Computed values

According to rev-vdW-DF2, the neutral Ti vacancy in tetragonal TaTiC2 in P4/mmm, tetragonal (32-atom cell) has a density of states within about 0.4 eV of the Fermi level of 0.261 states/eV per atom.

At the GGA-PBEsol level, the neutral Cu vacancy (site 2 of 3) in monoclinic Cu12Ca in C2/m, monoclinic (26-atom cell) shows a density of states within about 0.4 eV of the Fermi level of 0.312 states/eV per atom.

At the HSE06 hybrid DFT level, Na substituting for Al in Pt2CuAl in P4/mmm (1 in 8) shows a density of states within about 0.4 eV of the Fermi level of 0.185 states/eV per atom.

At the HSE06 hybrid DFT level, Si5C7 in Pmm2 shows a density of states within about 0.4 eV of the Fermi level of 0.098 states/eV per atom.

At the WC level, Zn incorporated on the Au sublattice in tetragonal AuMoV2 in P4/mmm, tetragonal (1 in 8) shows a density of states within about 0.4 eV of the Fermi level of 1.054 states/eV per atom.

At the HSE06 hybrid DFT level, Mo incorporated on the Ni sublattice in trigonal In3Ni2 in P-3m1, trigonal (1 in 12) shows a density of states within about 0.4 eV of the Fermi level of 0.321 states/eV per atom.

According to r2SCAN+D3(BJ), orthorhombic W3NbTa2 in Cmmm, orthorhombic has a density of states within about 0.4 eV of the Fermi level of 0.734 states/eV per atom.

At the rev-vdW-DF2 level, trigonal SnPtPd in P31m, trigonal shows a density of states within about 0.4 eV of the Fermi level of 0.263 states/eV per atom.

According to TM, neutral interstitial C in monoclinic Pd8MgCa3 in Cm, monoclinic (36-atom cell) has a density of states within about 0.4 eV of the Fermi level of 0.524 states/eV per atom.

At the BEEF-vdW level, Sn substituting for Al in Ti3AlC in R-3m (1 in 7) shows a density of states within about 0.4 eV of the Fermi level of 0.757 states/eV per atom.

At the optB88-vdW level, tetragonal SnHfTe2 in P4mm, tetragonal shows a density of states within about 0.4 eV of the Fermi level of 0.669 states/eV per atom.

According to HSE06 hybrid DFT, the neutral Y vacancy in hexagonal ScYB4 in P6/mmm, hexagonal (24-atom cell) has a density of states within about 0.4 eV of the Fermi level of 0.179 states/eV per atom.